{"compound": "HfZrB₄", "space_group": "P6/mmm, no. 191", "system": "substitutional Na on the Zr site, substitution level 1/4", "method": "SCAN+rVV10", "substitutional energy [eV]": 4.48}
{"compound": "Nb2MoCo", "space_group": "Fm-3m", "system": "Zr substituting for Nb, 1 in 16", "method": "PET-OMat-S (machine-learned potential)", "substitutional energy [eV]": -0.26}
{"compound": "Zr3Ir", "space_group": "C2", "system": "Co substituting for Ir, 1 in 8", "method": "PET-OMat-S (machine-learned potential)", "substitutional energy [eV]": 1.47}
{"compound": "Ga₇AlP₆As₂", "space_group": "Cmm2, no. 35", "system": "substitutional Sn on the As site, substitution level 1/4", "method": "DFT (LDA)", "remark": "doubtful: it includes the strain energy of another functional's geometry", "substitutional energy [eV]": 1.57}
{"compound": "Pt2S2SeTe", "space_group": "P21/m", "system": "Cl substituting for S (site 1 of 2), 1 in 8", "method": "SOGGA", "remark": "doubtful: it includes the strain energy of another functional's geometry", "substitutional energy [eV]": 0.39}
{"compound": "Zr₃Ir₂NiZnAl₂", "space_group": "Cm, no. 8", "system": "substitutional Ti on the Zr site (site 1 of 2), substitution level 1/9", "method": "r²SCAN+SOC", "remark": "doubtful: it includes the strain energy of another functional's geometry", "substitutional energy [eV]": 0.43}
{"compound": "CN", "space_group": "Pnnm, no. 58", "system": "substitutional Al on the N site, substitution level 1/16", "method": "DFT-HSE06", "substitutional energy [eV]": 4.35}
{"compound": "InGa₄BAs₆", "space_group": "P-4m2, no. 115", "system": "substitutional Pb on the In site, substitution level 1/4", "method": "PET-OMAD-S (machine-learned potential)", "substitutional energy [eV]": 1.21}
{"compound": "RuIr₃", "space_group": "C2/m, no. 12", "system": "substitutional Au on the Ir site (site 3 of 3), substitution level 1/24", "method": "DFT (LDA)", "remark": "doubtful: it includes the strain energy of another functional's geometry", "substitutional energy [eV]": 1.28}
{"compound": "Sr₂CaCu₂", "space_group": "P4/mbm, no. 127", "system": "substitutional Y on the Ca site, substitution level 1/6", "method": "PET-MAD-S 1.6 (machine-learned potential)", "substitutional energy [eV]": 0.33}
{"compound": "SiGe", "space_group": "P-4m2, no. 115", "system": "substitutional Sb on the Ge site (next to 4 Si), substitution level 1/32", "method": "PET-MAD-S 1.6 (machine-learned potential)", "substitutional energy [eV]": 0.69}
{"compound": "Cd₃HgSe₄", "space_group": "Pmn2₁, no. 31", "system": "substitutional Au on the Hg site, substitution level 1/4", "method": "DFT-r2SCAN", "substitutional energy [eV]": 1.51}
{"compound": "Co₂AgS₄", "space_group": "I4₁/amd, no. 141", "system": "substitutional Bi on the Ag site, substitution level 1/4", "method": "DFT-PBEsol", "substitutional energy [eV]": 0.66}
{"compound": "La₂Pt₃As", "space_group": "Fmmm, no. 69", "system": "substitutional Zn on the As site, substitution level 1/6", "method": "DFT-HSE06", "substitutional energy [eV]": 1.65}
{"compound": "Sn₄GeSe₁₀", "space_group": "P-3m1, no. 164", "system": "substitutional In on the Sn site (site 2 of 2), substitution level 1/12", "method": "HSE06+D3(BJ)", "substitutional energy [eV]": 0.68}
{"compound": "CdAs₂", "space_group": "I4₁22, no. 98", "system": "substitutional Mn on the As site, substitution level 1/16", "method": "DFT-PBEsol", "substitutional energy [eV]": 2.24}
{"compound": "Ti₂Sn₃Se₁₀", "space_group": "P-1, no. 2", "system": "substitutional Te on the Se site (site 2 of 5), substitution level 1/20", "method": "rVV10", "substitutional energy [eV]": 0.40}
{"compound": "AgTl₂I₃", "space_group": "R-3, no. 148", "system": "substitutional Te on the I site (1-fold site), substitution level 1/18", "method": "DFT-r2SCAN", "substitutional energy [eV]": 1.92}
{"compound": "LiLuPdGe", "space_group": "F-43m, no. 216", "system": "substitutional Zr on the Lu site, substitution level 1/8", "method": "r²SCAN+rVV10", "remark": "doubtful", "substitutional energy [eV]": 0.90}
{"compound": "Cr3Si-type Nb₃Si", "system": "substitutional Cd on the Si site, substitution level 1/8", "method": "DFT-PBEsol", "substitutional energy [eV]": 2.42}
{"compound": "Mg₃V₂O₈", "space_group": "Cmce, no. 64", "system": "substitutional Cu on the vanadium site, substitution level 1/4", "method": "SCAN", "remark": "doubtful: it includes the strain energy of another functional's geometry", "substitutional energy [eV]": 10.70}
{"compound": "Sn3Ge4", "space_group": "R-3m", "system": "Ga substituting for Ge (site 2 of 4), 1 in 24", "method": "DFT (LDA)", "substitutional energy [eV]": 0.13}
{"compound": "Ca₃InO", "space_group": "Pm-3m, no. 221", "system": "substitutional Hf on the Ca site, substitution level 1/21", "method": "SevenNet-0 (machine-learned potential)", "substitutional energy [eV]": 1.08}
{"compound": "wurtzite MgTe", "space_group": "P63mc", "system": "Re substituting for Mg, 1 in 24", "method": "DFT (LDA)", "remark": "doubtful: it includes the strain energy of another functional's geometry", "substitutional energy [eV]": 6.63}
{"compound": "SrPdAgSi₂", "space_group": "I-4m2, no. 119", "system": "substitutional La on the Sr site, substitution level 1/5", "method": "DFT-HSE06", "substitutional energy [eV]": -1.29}
{"compound": "orthorhombic Cu₂ZnGeS₄", "system": "substitutional Pt on the Cu site, substitution level 1/8", "method": "SevenNet-l3i5 (machine-learned potential)", "substitutional energy [eV]": 1.20}
{"compound": "Bi4Sb2Se4Te5", "space_group": "P1", "system": "Pb substituting for Sb (next to 4 Se and 2 Te), 1 in 4", "method": "HSE06+D3(BJ)", "substitutional energy [eV]": -0.28}
{"compound": "Fe5Co3B4", "space_group": "Cm", "system": "Zn substituting for Fe (site 4 of 5), 1 in 15", "method": "DFT-HSE06", "remark": "doubtful: it includes the strain energy of another functional's geometry", "substitutional energy [eV]": 0.97}
{"compound": "Ni₅GeS₂", "space_group": "I4/mmm, no. 139", "system": "substitutional Br on the S site, substitution level 1/8", "method": "rVV10", "substitutional energy [eV]": 0.60}
{"compound": "Fe₆B₂Si", "space_group": "Immm, no. 71", "system": "substitutional Os on the Fe site (10-fold site), substitution level 1/24", "method": "DFT-PBEsol", "remark": "doubtful: the cells may be in different spin or electronic states, so their differences needn't come from the stated change", "substitutional energy [eV]": 0.61}
{"compound": "Mg₂LaPt", "space_group": "Cmcm, no. 63", "system": "substitutional In on the Mg site, substitution level 1/12", "method": "DFT-PBEsol", "substitutional energy [eV]": -0.47}
{"compound": "CaZnIn", "space_group": "P31m, no. 157", "system": "substitutional Ag on the Zn site, substitution level 1/9", "method": "DFT-r2SCAN", "substitutional energy [eV]": 0.05}